Simulation summary

We ran PBEsol on L10 IrTa and found that its intrinsic resistivity at 300 K is 14 uOhm cm.
When Zn2MgAsClI2 [No. 6] is calculated with HSE06, the V/N is 31 Å³ per atom.
When VCsSe3 [No. 20] is calculated with PET-OMat-S (machine-learned potential), the V/N is 31 Å³ per atom.
When Zn2CdBe2Te5 [No. 119] is calculated with r²SCAN+D4, the V/N is 27 Å³ per atom.